PbBiMnO4 [Pc] was studied in Boltzmann equation in r²SCAN+U (remark: without scattering by spins), where its κ<sub>L</sub>,max/κ<sub>L</sub>,min at 300 K from the r²SCAN+U phonon BTE equals 1.82, its lattice thermal conductivity along the least conductive direction at 300 K (BTE, r2SCAN+U) equals 0.58 W/m-K and its r2SCAN+U direction-averaged lattice thermal conductivity κ<sub>L</sub> at 300 K equals 0.76 W/m-K.

Within r2SCAN, monoclinic Sc<sub>6</sub>GeSe<sub>5</sub> [No. 12] is found to have a V/N of 20.6 Å³/atom.

Within r²SCAN+U, triclinic KCoMn<sub>2</sub>O<sub>6</sub> [No. 2] is found to have a calculated bandgap of 1.04 eV.

hexagonal Hf<sub>2</sub>BAs [No. 194] was studied in r2SCAN, where its E<sub>form</sub> equals -0.96 eV per atom.

CrVO4-type indium vanadate was studied in DD-r²SCANH with spin-orbit coupling, where its calculated bandgap equals 5.85 eV.

rhombohedral Hf<sub>4</sub>AsN<sub>4</sub>Br<sub>2</sub> [No. 166] was studied in r²SCAN+D4, where its E<sub>form</sub> equals -1.77 eV per atom.

Within r2SCAN, RbPd2P2 [C2/c] is found to have an E<sub>form</sub> of -0.58 eV per atom.

Within r2SCAN, Cr3Te4 [Pm-3m] is found to have a V/N of 25.3 Å³/atom.

KTlRe2O8 [Pmn21] was studied in r2SCAN, where its density equals 5.92 g/cm3, its energy above the lowest-energy combination of other phases equals 17 meV atom⁻¹ and its crystal binding energy relative to isolated atoms equals 5.24 eV per atom.

ZnBe3Se4 [P-43m] was studied in r2SCAN, where its incompressibility equals 76 GPa.

a (110)-oriented pyrochlore yttrium pyrogermanate surface [No. 227] was studied in r2SCAN (remark: may be polar), where its surface energy per unit area equals 1.67 J/m^2.

Ni3InN [Pm-3m] was studied in r2SCAN, where its V/N equals 11.3 Å³/atom.

Within r²SCAN+rVV10, orthorhombic KNaGa<sub>2</sub>Sb<sub>8</sub> [No. 31] (temperature: 300) is found to have a lattice thermal conductivity along the most conductive direction at 300 K (BTE, r2SCAN) of 1.61 W/m-K, an isotropic average of the lattice thermal conductivity tensor at 300 K without isotopic disorder (phonon Boltzmann equation, r2SCAN meta-GGA) of 0.80 W/m-K, a proportion of heat-carrying phonon scattering due to four-phonon interactions in an r2SCAN BTE calculation at 300 K of 18.4 %, a Λ<sub>50</sub> at 300 K (phonon BTE, r2SCAN) of 9.7 nm, a κ<sub>L</sub> along a at 300 K (BTE, r2SCAN) of 1.61 W/m-K and a r2SCAN lattice thermal conductivity κ<sub>L</sub> in the b direction at 300 K from the phonon Boltzmann equation of 0.37 W/m-K.

Dy2Ni3B6 [Cmmm] was studied in r2SCAN (remark: 4f moments left out; the magnetic order is undecided), where its net magnetization equals 0.05 Bohr magnetons per atom.

a (210)-oriented tetragonal Ag<sub>2</sub>PdWS<sub>4</sub> surface [No. 111] was studied in r2SCAN (remark: may be polar), where its surface energy per unit area equals 0.28 J/m^2.

Within r²SCAN, for the best-conducting or the mean polarisation, monoclinic Bi<sub>7</sub>Ga<sub>2</sub>O<sub>11</sub> [No. 9] is found to have a lowest plasmon excitation energy (polarization-averaged or polarized along the best-conducting direction) of 0.90 eV.

Within HSE06, rhombohedral GePo [No. 160] is found to have a calculated direct gap E<sub>g</sub>^dir of 0.62 eV.

Within r2SCAN, orthorhombic Sn<sub>7</sub>Ir<sub>3</sub>O<sub>20</sub> [No. 65] is found to have a density of 8.15 g/cm3, an energy above the lowest-energy combination of other phases of 59 meV atom⁻¹ and a crystal binding energy relative to isolated atoms of 4.90 eV per atom.

monoclinic La<sub>2</sub>Bi<sub>4</sub>O<sub>9</sub> [No. 5] was studied in r²SCANh, where its V/N equals 16.8 Å³/atom.

tetragonal CuBe<sub>30</sub>BSe<sub>32</sub> [No. 111] was studied in HSE06, where its V/N equals 17.1 Å³/atom.

orthorhombic Ba<sub>2</sub>OSe [No. 59] was studied in r²SCAN+rVV10, where its energy above the lowest-energy combination of other phases equals 25 meV atom⁻¹.

Within HSE06, cubic LaNiBi [No. 216] is found to have a calculated direct gap E<sub>g</sub>^dir of 1.37 eV.

rhombohedral Mn<sub>3</sub>FeSi<sub>4</sub> [No. 146] (double counting: fixed, bands: r2scan, kelvin: 600) was studied in r²SCAN+DMFT at 600 K with a fixed double counting, where its change in resistivity ρ on lowering the assumed scattering rate from Γ to Γ/10 equals 43 % and its paramagnetic DMFT electronic thermal conductivity at 600 K equals 7.2 W/m-K.

Within r²SCAN+U, monoclinic Cs<sub>3</sub>Cu<sub>5</sub>O<sub>4</sub> [No. 12] is found to have an E<sub>form</sub> of -0.97 eV per atom.

PaAsTe [P4/nmm] was studied in r²SCAN+D4, where its net magnetization equals 0.00 Bohr magnetons per atom.

orthorhombic Y<sub>2</sub>Ti<sub>3</sub>O<sub>9</sub> [No. 19] was studied in r2SCAN, where its ε<sub>∞</sub> (r2SCAN) equals 5.30.

tetragonal barium carbide [No. 139] was studied in r²SCAN with the gap of HSE06, with independent particles, where its imaginary refractive index k of the film at 193 nm equals 0.44 and its optical constant n of the film at a wavelength of 193 nm equals 2.09.

rhombohedral NaLuO<sub>2</sub> [No. 166] (gap: HSE06, wavelength: 589, thickness: 500) was studied in r²SCAN with independent particles and HSE06's gap, at long wavelengths, where its zero-frequency IPA refractive index n(0) equals 1.83 and its long-wavelength birefringence in the independent-particle approximation equals 0.088.

rhombohedral InAlO<sub>3</sub> [No. 160] was studied in r2SCAN, where its net magnetization equals 0.00 Bohr magnetons per atom.

Within r2SCAN, tetragonal ZnGa<sub>3</sub>Al<sub>2</sub>As<sub>6</sub> [No. 115] is found to have a V/N of 22.7 Å³/atom.

Within PBEsol, trigonal TlMoO<sub>4</sub> [No. 164] is found to have a calculated bandgap of 2.87 eV.

Within isotropic Eliashberg theory in r²SCAN, rhombohedral Nb<sub>3</sub>As<sub>2</sub>Te<sub>2</sub> [No. 166] is found to have a T<sub>c</sub> (isotropic Migdal–Eliashberg) of 4.7 K.